Li4CuNBr2 (space group Immm) was studied in r²SCAN, where its electron effective mass m<sub>e</sub>* along the a direction equals 0.26 mₑ, its m<sub>e</sub>* along b equals 0.58 mₑ and its electron effective mass along c equals 0.66 mₑ. rhombohedral AuSiP (space group #160) was studied in HSE, where its calculated direct band gap equals 1.64 eV, its calculated band gap with SOC equals 1.34 eV and its calculated spin-orbit-corrected direct band-gap energy equals 1.42 eV. Within r²SCAN, hexagonal Y<sub>4</sub>InN<sub>2</sub>S (space group #187) is found to have a ρλ product along the least favorable axis of 121 ×10⁻¹⁶ Ω m². orthorhombic LiMnF<sub>5</sub> (lithium manganese fluoride) (space group #59) was studied in r2SCAN+U, where its magnitude of e²qQ/h at the Mn site equals 86.9 MHz and its highest ν<sub>NQR</sub>(Mn) equals 26.1 MHz.